Calculated properties

We ran RPBE on RhMo [P4/mmm, No. 123] and found that its atomic volume is 15 Å³/atom.

We ran MACE-MPA-0 (machine-learned potential) on ordered GeSe0.25S0.75 [R3m, No. 160] and found that its atomic volume is 22 Å³/atom.